According to WC, Cu21Si2Ge (#71) (remark: doubtful: it includes the strain energy of another functional's geometry) has an energy of mixing from Cu7Si and Cu7Ge in the Fm-3m structure of -0.386 meV/atom.